Calculated properties

sodium hexafluorozirconate(IV) (Na2ZrF6) (P-31m), neutral Ar interstitial, 27-site supercell, all Δμ = 0 relative to the elemental phases
functional: MACE-MPA-0 (machine-learned potential)
formation energy E_f: 1.97 eV